wurtzite AlN in P63mc, Ni on Al's site, charge 0, spin 3/2, about C3v symmetry, nucleus: Ni with 4 N at 1.93 to 1.95 Å, part of the defect and with the most spin by r2SCAN on HSE06 geometries → net spin on the atom (in its Voronoi cell) 1.857 electrons
monoclinic gallia, Va_Ga-S_O pair, charge 0, spin 1/2, on the Ga site with 4 O at a mean 1.84 Å and the O site with 3 Ga at a mean 1.87 Å, about C1 symmetry, nucleus: S with 1 O at 1.60 Å and 1 Ga at 2.30 Å, part of the defect and with the most spin by DD-PBE0 on HSE06 geometries (remark: a lower, rearranged state exists) → net spin on the atom (in its Voronoi cell) 0.562 electrons